DFT results

| crystal | symmetry | system | experiment | functional | calculated band gap [eV] |
|---|---|---|---|---|---|
| orthorhombic Cu₂ZnSiSe₄ | Pmn2₁, No. 31 | - | band gap 2.2 eV (wurtz-stannite, indirect, E parallel to c, extrapolated to 0 K) | HSE12 | 2.08 |
| tetragonal Ti₄NbN₄ | I4/m, No. 87 | - | - | HSE06 | 0.00 |
| monoclinic PbSnZn₂Te₄ | C2/m, No. 12 | in the CdSnZn₂Te₄ lattice | - | HSE06 | 0.00 |
| tetragonal K₂LiAg₃V₂O₈ | P4̄, No. 81 | (001)-plane biaxial strain: +2% | - | GW (G₀W₀@r2SCAN) | 3.35 |
| orthorhombic Hg₄PbSe₄Te | Imm2, No. 44 | - | - | HSE06 | 0.48 |
| vacancy-ordered double perovskite Rb₂SeBr₆ | Fm3̄m, No. 225 | uniaxial strain ∥ [111]: -2.4% | - | HSE06 | 2.63 |
| tetragonal NaInS₂ | I4̄2d, No. 122 | - | NaInS2 (R-3m): band gap 2.3 eV | SCAN0 | 3.97 |
| monoclinic Ba₂SrCaSe₃S | C2/m, No. 12 | ordering with C2/m symmetry, 42% of pairs unlike | - | N12 | 1.99 |
| CsRb4CuSb2 | R-3m | +2.25% shear strain between [0001] and [1-100] | - | vdW-DF-cx | 0.90 |
| hexagonal Ba₃SrTa₂O₉ | P6₃/m, No. 176 | (0001)-plane biaxial strain: +1.6% | - | HSE06 | 5.62 |
| trigonal Ga₃AlSe₃S | P3m1, No. 156 | at p = 4.5 GPa | - | PBEsol+D3(BJ) | 0.55 |
| rhombohedral YOF | R3̄m, No. 166 | in the BiOF lattice | - | HSE06+D3(BJ) | 6.10 |